First-principles data

PbSi$_5$C$_3$Ge$_3$ (No. 156) / PET-OMAD-S (machine-learned potential) / formation energy 0.4 eV/atom
ordered Mo$_{0.5}$W$_{0.5}$O$_3$ (No. 123) / PBE / formation energy -2.0 eV/atom